Compound & System & Functional & Remark & Result \\
\hline
a-SiO$_{2}$ with a surface OH coverage of 4.1 per nm² & reaction [C2H5O]* + MoOCl4 → Cl* + [C2H5O]MoOCl3 at a full inhibitor layer of ethanol (bound by EtOH + OH* → C2H5O* + H2O; 3.4 per nm²), in-plane cell area 1.45 nm² & HSE06-D3(BJ)//r2SCAN+rVV10 & not checked against measurements; an unconfirmed saddle; one patch of a glass that a learned potential made; the slab has a lower form & saddle-point energy relative to the isolated reactants 0.49 eV; E$_{a}$ from the adsorbed state 1.28 eV \\
c-Si & C-In pair (C$_{\mathrm{i}}$–In$_{\mathrm{Si}}$), charge -1, atom: In with 5 Si at 2.54 to 3.06 Å, part of the defect & HSE06 ΔSCF on r2SCAN geometries & such values missed their lab check, which had only other elements; one k-point can split like atoms by about 0.3 eV & In 3d binding energy minus that of indium substituting for silicon in charge state -1 0.48 eV \\